When NiCl2F2 [#127] is calculated with r2SCAN+U+rVV10, the average electron effective mass is 0.96 m_0.
When La5RuZn2 [#55] is calculated with r2SCAN, the atomic volume is 29 A^3/atom.